Mg3ZnPo4 [No. 215]; r²SCAN shifted to the HSE06 gap + SOC; refractive index at long wavelengths 2.81; electronic permittivity 7.87; refractive index at 589 nm 3.08; onset of direct absorption at 1 per μm 0.82 eV; calculated onset above band gap 0.09 eV; onset of direct absorption at 10 per μm 2.18 eV
Ge2N3H [No. 36]; r²SCAN shifted to the HSE06 gap; refractive index at long wavelengths 1.98; electronic permittivity 3.92; refractive index at 589 nm 2.02; birefringence at long wavelengths 0.029; birefringence at 589 nm 0.030; Abbe number 37
CaWSbO6 [No. 15]; r²SCAN+U shifted to the HSE06 gap; refractive index at long wavelengths 2.09; electronic permittivity 4.38; refractive index at 589 nm 2.37; birefringence at long wavelengths 0.255; birefringence at 589 nm 0.841; onset of direct absorption at 1 per μm 1.65 eV
Sr2CaSe3 [Immm]; r²SCAN+rVV10 shifted to the HSE06 gap; refractive index at long wavelengths 2.20; electronic permittivity 4.82; refractive index at 589 nm 2.30; birefringence at long wavelengths 0.002; birefringence at 589 nm 0.002; Abbe number 15
NbSeI3 [No. 15]; r²SCAN+rVV10 shifted to the HSE06 gap; refractive index at long wavelengths 2.76; electronic permittivity 7.62; refractive index at 589 nm 3.47; birefringence at long wavelengths 0.406; birefringence at 589 nm 1.013; onset of direct absorption at 1 per μm 1.64 eV
K2NdSmS4 [No. 10]; r²SCAN+rVV10 shifted to the HSE06 gap; refractive index at long wavelengths 2.17; electronic permittivity 4.73; refractive index at 589 nm 2.28; birefringence at long wavelengths 0.118; birefringence at 589 nm 0.149; Abbe number 14
Na2CaOsCl8 [No. 10]; r²SCAN+rVV10 shifted to the HSE06 gap; refractive index at long wavelengths 1.86; electronic permittivity 3.46; refractive index at 589 nm 1.94; birefringence at long wavelengths 0.086; birefringence at 589 nm 0.153; onset of direct absorption at 1 per μm 1.97 eV
Tl2SeBr2Cl4 [I4/m]; r²SCAN+rVV10 shifted to the HSE06 gap; refractive index at long wavelengths 2.41; electronic permittivity 5.81; refractive index at 589 nm 2.62; birefringence at long wavelengths 0.157; birefringence at 589 nm 0.278; Abbe number 7.3
K3HoY2Se6 [C2/m]; r²SCAN+rVV10 shifted to the HSE06 gap; refractive index at long wavelengths 2.26; electronic permittivity 5.13; refractive index at 589 nm 2.40; birefringence at long wavelengths 0.115; birefringence at 589 nm 0.158; Abbe number 12
C15H18N2 [No. 2]; r²SCAN+rVV10 shifted to the HSE06 gap; refractive index at long wavelengths 1.77; electronic permittivity 3.14; refractive index at 589 nm 1.82; birefringence at long wavelengths 0.287; birefringence at 589 nm 0.338; Abbe number 19
NaZn2(SO3)2(OH)·H2O [No. 2]; r²SCAN+rVV10 shifted to the HSE06 gap; refractive index at long wavelengths 1.69; electronic permittivity 2.87; refractive index at 589 nm 1.71; birefringence at long wavelengths 0.092; birefringence at 589 nm 0.097; Abbe number 52
Ca2AuSb [No. 225]; r²SCAN+rVV10 shifted to the HSE06 gap; refractive index at long wavelengths 6.11; electronic permittivity 37.3; refractive index at 589 nm 3.11; onset of direct absorption at 1 per μm 0.36 eV; calculated onset above band gap 0.00 eV; onset of direct absorption at 10 per μm 0.65 eV
BiCuPtS3 [P212121]; r²SCAN shifted to the HSE06 gap + SOC; refractive index at long wavelengths 3.99; electronic permittivity 15.9; refractive index at 589 nm 4.29; birefringence at long wavelengths 0.298; birefringence at 589 nm 0.330; onset of direct absorption at 1 per μm 1.14 eV
RuAsP [No. 10]; r²SCAN shifted to the HSE06 gap; refractive index at long wavelengths 4.03; electronic permittivity 16.3; refractive index at 589 nm 5.04; birefringence at long wavelengths 0.486; birefringence at 589 nm 0.837; onset of direct absorption at 1 per μm 1.54 eV
HgP [No. 166]; r²SCAN+rVV10 shifted to the HSE06 gap; refractive index at long wavelengths 5.08; electronic permittivity 25.8; refractive index at 589 nm 3.75; birefringence at long wavelengths 0.815; birefringence at 589 nm 0.341; onset of direct absorption at 1 per μm 0.87 eV
Rb2LiNbS4 [No. 2]; r²SCAN+rVV10 shifted to the HSE06 gap; refractive index at long wavelengths 2.12; electronic permittivity 4.49; refractive index at 589 nm 2.25; birefringence at long wavelengths 0.047; birefringence at 589 nm 0.053; Abbe number 10
PbMgMn2F8 [Cmmm]; r²SCAN+U shifted to the HSE06 gap; refractive index at long wavelengths 1.57; electronic permittivity 2.45; refractive index at 589 nm 1.58; birefringence at long wavelengths 0.030; birefringence at 589 nm 0.030; Abbe number 47
NaLiCu2O4 [Cm]; r²SCAN shifted to the HSE06 gap; refractive index at long wavelengths 2.13; electronic permittivity 4.54; refractive index at 589 nm 2.28; birefringence at long wavelengths 0.840; birefringence at 589 nm 1.005; onset of direct absorption at 1 per μm 2.40 eV
Na2FeO3 [No. 2]; r²SCAN+U shifted to the HSE06 gap; refractive index at long wavelengths 2.24; electronic permittivity 5.00; refractive index at 589 nm 2.49; birefringence at long wavelengths 0.583; birefringence at 589 nm 0.836; onset of direct absorption at 1 per μm 2.44 eV
VSi2O6 [No. 15]; r²SCAN+U shifted to the HSE06 gap; refractive index at long wavelengths 1.86; electronic permittivity 3.46; refractive index at 589 nm 1.93; birefringence at long wavelengths 0.087; birefringence at 589 nm 0.103; onset of direct absorption at 1 per μm 2.65 eV
Cu(O2)F [No. 31]; r²SCAN shifted to the HSE06 gap; refractive index at long wavelengths 3.46; electronic permittivity 12.0; refractive index at 589 nm 2.50; birefringence at long wavelengths 0.143; birefringence at 589 nm 1.442; onset of direct absorption at 1 per μm 1.34 eV
Fr2MnS2 [No. 72]; r²SCAN+rVV10 shifted to the HSE06 gap; refractive index at long wavelengths 2.06; electronic permittivity 4.25; refractive index at 589 nm 2.15; birefringence at long wavelengths 0.109; birefringence at 589 nm 0.134; Abbe number 15
AcNiPuS4 [No. 2]; r²SCAN shifted to the HSE06 gap; refractive index at long wavelengths 3.19; electronic permittivity 10.2; refractive index at 589 nm 3.07; birefringence at long wavelengths 0.479; birefringence at 589 nm 1.984; onset of direct absorption at 1 per μm 1.31 eV
CuTeSeCl [No. 14]; r²SCAN+rVV10 shifted to the HSE06 gap; refractive index at long wavelengths 2.77; electronic permittivity 7.66; refractive index at 589 nm 3.47; birefringence at long wavelengths 0.302; birefringence at 589 nm 0.711; onset of direct absorption at 1 per μm 1.94 eV
LaBi2O4I [P4/mmm]; r²SCAN shifted to the HSE06 gap + SOC; refractive index at long wavelengths 2.51; electronic permittivity 6.32; refractive index at 589 nm 2.80; birefringence at long wavelengths 0.215; birefringence at 589 nm 0.343; onset of direct absorption at 1 per μm 1.87 eV
C7H10FO7PS [P-1]; r²SCAN+rVV10 shifted to the HSE06 gap; refractive index at long wavelengths 1.68; electronic permittivity 2.83; refractive index at 589 nm 1.71; birefringence at long wavelengths 0.206; birefringence at 589 nm 0.233; Abbe number 33
Cs4AgBr2Cl [No. 10]; r²SCAN+rVV10 shifted to the HSE06 gap; refractive index at long wavelengths 1.80; electronic permittivity 3.22; refractive index at 589 nm 1.94; birefringence at long wavelengths 0.020; birefringence at 589 nm 0.086; onset of direct absorption at 1 per μm 2.71 eV
MgHgS2 [Pna21]; r²SCAN shifted to the HSE06 gap; refractive index at long wavelengths 2.31; electronic permittivity 5.33; refractive index at 589 nm 2.50; birefringence at long wavelengths 0.021; birefringence at 589 nm 0.023; onset of direct absorption at 1 per μm 2.39 eV
PbSn2Br6 [R-3m]; r²SCAN+rVV10 shifted to the HSE06 gap; refractive index at long wavelengths 2.27; electronic permittivity 5.17; refractive index at 589 nm 2.41; birefringence at long wavelengths 0.080; birefringence at 589 nm 0.087; Abbe number 12
Bi2ZnTiO6 [Amm2]; r²SCAN shifted to the HSE06 gap + SOC; refractive index at long wavelengths 2.25; electronic permittivity 5.07; refractive index at 589 nm 2.33; birefringence at long wavelengths 0.211; birefringence at 589 nm 0.238; Abbe number 20
Rb3Sc3PaTe8 [R-3m]; r²SCAN+rVV10 shifted to the HSE06 gap; refractive index at long wavelengths 2.48; electronic permittivity 6.17; refractive index at 589 nm 2.71; birefringence at long wavelengths 0.251; birefringence at 589 nm 0.374; onset of direct absorption at 1 per μm 1.80 eV
C19H18O [No. 5]; r²SCAN+rVV10 shifted to the HSE06 gap; refractive index at long wavelengths 1.88; electronic permittivity 3.53; refractive index at 589 nm 1.98; birefringence at long wavelengths 0.196; birefringence at 589 nm 0.279; Abbe number 10